Simulation summary

Within B3LYP-D4/C-PCM, the second transition state for Ga–N bond cleavage in GaCl₂(H₂O)-NHGa(OH)₂(H₂O) (GaN cluster model) by H₃PO₄ in aqueous solution (3 further explicit waters, etchant at 1 mol/L, a path on which the metal first binds the new group; at this point: Ga-N breaks) is found to have an interatomic distance r(Ga-N) for the bond to the departing group of 2.880 angstrom and an absolute value of the imaginary frequency of 108 1/cm.
Within B3LYP-D4/C-PCM, the transition state for cleaving the Ga-N bond of the GaCl₂(H₂O)-NHGa(OH)₂(H₂O) cluster model of GaN with water in aqueous solution (3 further explicit waters, in pure water, hydrolysis; at this point: Ga-N breaks) is found to have an interatomic distance r(Ga-N) for the bond to the departing group of 3.199 angstrom and an absolute value of the imaginary frequency of 65 1/cm.